gas-phase dissociative ionization e⁻ + n-C3F7I → CF2ICF2⁺ + CF3 + 2 e⁻, parent molecule: heptafluoro-1-iodopropane | ωB97M-V//ωB97X-D3(BJ) | minimum energy thermochemically required for the reaction at 0 K: 12.37 eV
the gas-phase dissociative electron attachment e⁻ + InCl2(OEt) → InCl(OEt) + Cl⁻ | r2SCAN-D4//ωB97X-D3(BJ) (remark: not checked against measurements) | minimum energy thermochemically required for the reaction at 0 K: 0.04 eV
gas-phase dissociative electron attachment e⁻ + AlCl2(NMe2) → AlCl(NMe2)⁻ + Cl | B2GP-PLYP-D3(BJ)//ωB97X-D3(BJ) (remark: not checked against measurements) | minimum energy thermochemically required for the reaction at 0 K: 3.40 eV
gas-phase dissociative electron attachment e⁻ + Te(vinyl) → Te + C2H3⁻ | CCSD(T)//ωB97X-D3(BJ) (remark: not checked against measurements) | minimum energy thermochemically required for the reaction at 0 K: 1.92 eV
gas-phase dissociative ionization e⁻ + MeNO2 → CH2NO2 + H⁺ + 2 e⁻, parent molecule: nitromethane | r2SCAN-D4//ωB97X-D3(BJ) | minimum energy thermochemically required for the reaction at 0 K: 17.65 eV
EI fragmentation pathway PtBr + e⁻ → Pt⁺ + Br + 2e⁻ (gas phase) | B2GP-PLYP-D3(BJ)//ωB97X-D3(BJ) (remark: not checked against measurements; includes a large, rough spin-orbit shift) | minimum energy thermochemically required for the reaction at 0 K: 11.78 eV
gas-phase dissociative ionization e⁻ + In(tBu)3 → In(tBu)2⁺ + tBu + 2 e⁻ | r2SCAN-D4//ωB97X-D3(BJ) (remark: not checked against measurements) | minimum energy thermochemically required for the reaction at 0 K: 7.22 eV
gas-phase ion-pair formation e⁻ + Ir(thd)(CO)2 → Ir(thd)(CO)⁻ + CO⁺ + e⁻, thd: 2,2,6,6-tetramethyl-3,5-heptanedionato | ωB97M-V//ωB97X-D3(BJ) (remark: not checked against measurements) | minimum energy thermochemically required for the reaction at 0 K: 15.41 eV
gas-phase dissociative ionization e⁻ + GaCl2(NMe3) → GaCl2 + NMe3⁺ + 2 e⁻ | r2SCAN-D4//ωB97X-D3(BJ) (remark: not checked against measurements) | minimum energy thermochemically required for the reaction at 0 K: 8.71 eV
the gas-phase dissociative electron attachment e⁻ + LuCl3 → LuCl2⁻ + Cl | B2GP-PLYP-D3(BJ)//ωB97X-D3(BJ) (remark: not checked against measurements) | minimum energy thermochemically required for the reaction at 0 K: 3.41 eV
dissociative ionization of gas-phase CCl₂I by electron impact to give CClI⁺ + Cl + 2e⁻ | CCSD(T)//ωB97X-D3(BJ) (remark: not checked against measurements) | minimum energy thermochemically required for the reaction at 0 K: 11.50 eV
gas-phase dissociative ionization e⁻ + ZrCl2(OMe) → ZrCl2⁺ + OCH3 + 2 e⁻ | PBE0-D3(BJ)//ωB97X-D3(BJ) (remark: not checked against measurements) | minimum energy thermochemically required for the reaction at 0 K: 12.30 eV
dissociative ionization of gas-phase BH₂I by electron impact to give BHI⁺ + H + 2e⁻ | ωB97M-V//ωB97X-D3(BJ) (remark: not checked against measurements) | minimum energy thermochemically required for the reaction at 0 K: 11.68 eV
electron-induced dipolar dissociation of gaseous GeCl(NH₂) into GeCl⁺ and NH₂⁻ | PBE0-D3(BJ)//ωB97X-D3(BJ) (remark: not checked against measurements) | minimum energy thermochemically required for the reaction at 0 K: 10.56 eV
the gas-phase ion-pair formation e⁻ + NiPr → CH3CHN⁺ (rearranged) + CH3⁻ + e⁻, parent molecule: isopropylnitrene | CCSD(T)//ωB97X-D3(BJ) (remark: not checked against measurements) | minimum energy thermochemically required for the reaction at 0 K: 7.24 eV
the gas-phase dissociative electron attachment e⁻ + WF2(OH) → WF(OH) + F⁻ | PBE0-D3(BJ)//ωB97X-D3(BJ) (remark: not checked against measurements; a ground state's spin is unsure) | minimum energy thermochemically required for the reaction at 0 K: 2.26 eV